- orthorhombic Pd₅Al₃ in Pbam: rev-vdW-DF2 (remark: counts from a falsely ferromagnetic state of an element) harmonic enthalpy of formation at 298 K -0.845 eV/atom
- tolbachite (CuCl2) in C2/m: RPBE//rev-vdW-DF2 (remark: not checked against measurements; open d shells are described poorly without a U) harmonic enthalpy of formation at 298 K (from solid Cu and Cl2 gas at 1 bar) -0.450 eV/atom
- monoclinic AlI₃ in P2₁/c: rev-vdW-DF2 (remark: not checked against measurements) harmonic enthalpy of formation at 298 K (from solid Al and I2 gas at 1 bar) -0.938 eV/atom
- TiAl2 in I41/amd: r2SCAN+rVV10//rev-vdW-DF2 harmonic enthalpy of formation at 298 K -0.478 eV/atom